Computed values

TiW4 (space group R-3m) by GGA-PBE => density ρ 16.25 g/cm^3, mean nearest-neighbour (NN) spacing 2.729 angstrom, unit-cell edge length a 4.478 angstrom, c lattice constant 13.83 angstrom, ⟨dNN⟩ (Ti site, 8-fold coordination) 2.767 angstrom
Sr3SSe2 (space group P-6m2), on the lattice of Ca3SSe2 by GGA-PBE => bulk modulus B0 82 GPa
HfZrCSe (space group R3m), -2.4% biaxial strain in the (0001) plane by GGA-PBE => calculated band-gap energy 0.00 eV
NbWSe4, freestanding sheet by GGA-PBEsol => unit-cell edge length a 3.354 angstrom, lattice parameter b 5.804 angstrom, mean nearest-neighbour (NN) spacing 2.536 angstrom, thickness between the outermost atoms 3.405 angstrom
Zn3S2Te (space group P3m1), -2% biaxial strain in the (0001) plane by DFT-LDA (remark: doubtful: the gap is so narrow that the bands may be crossed or inverted) => calculated band-gap energy 0.12 eV
rutile HfO2 (space group P42/mnm), +1.2% biaxial strain in the (001) plane by HSE06@PBE => calculated direct gap Eg,dir 5.656 eV; vs measured: unstrained HfO2 (phase not stated): smallest direct gap 5.9 eV
Fe6CoPd (space group Amm2), +1.5% shear strain between [100] and [010] by GGA-PBEsol => mean density of states in a window of roughly ±0.2 eV centred on EF 0.766 states/eV per atom, spin polarization near EF -53.41 %, largest on-site spin moment 2.712 μ_B, strain energy Es 1.092 meV/atom, shear stress τ 1.987 GPa
TiNb5 (space group P2/m), on the lattice of ZrNb5 by GGA-PBE => mean density of states in a window of roughly ±0.2 eV centred on EF 1.627 states/eV per atom